At the PBEsol level, the band of the Si-H stretch of SiH bonded to Cl and two Si (one mode per cell) at the reacting site before the step Cl* + H* → HCl(g) (with one atom from each of two neighbouring top atoms that aren't dimerised (SiH-Cl and GeH-H); each site atom also has an outer H) on otherwise H-terminated Si(001)-2×1 (2.4 nm² per periodic cell) shows an average length of the stretching bonds of 1.511 Å.

At the r2SCAN+rVV10 level, the band of the Si-H stretch of SiH3 bonded to O (the higher in wavenumber of 2 such; one mode per cell) at the reacting site before the step O-H* + O-SiH3* → (O)2SiH2* + H2 (earlier: SiH3(NiPr2) binds at O-H and loses NiPr2 as HNiPr2) on amorphous SiO$_{2}$ surface carrying 4.1 × 10¹⁴ OH/cm² (1.5 nm² per periodic cell) (remark: one small patch, and a learned potential made the glass) shows an average length of the stretching bonds of 1.478 Å and a longitudinal interatomic force constant (Cartesian IFC) of the bond of 17.2 eV/Å².